Computed values

Rh2B (space group Pnma), r2SCAN structure, axes b < a < c by GGA-PBEsol -> G/A (ballistic) across (111) 0.619 ×10¹⁵ S/m²
hydroxylated m-ZrO2(-111), bridging OH coverage 4.5 nm⁻², reaction [C4H10O3P]H* + MoCl5 → [C4H10O3P]MoCl4* + HCl at a full inhibitor layer of butylphosphonic acid (bound by BuPO3H2 + OH* → PC4H10O3* + H2O; 4.5 per nm²), less one molecule per cell,, 1.33 nm² cell, gas at 10 Pa by transition-state theory on rev-vdW-DF2//r²SCAN+rVV10 (remark: not checked against measurements; a chelated product may be lower; an unconfirmed saddle; the reference layer relaxed to a lower form; the separated products may be too high; with estimated vibrations) -> log10 of net reaction events per site per second at 250 °C, disregarding competing reactions -3.3, log10 of net reaction events per site per second at 400 °C, disregarding competing reactions -2.7, log10 of net reaction events per site per second at 550 °C, disregarding competing reactions -2.3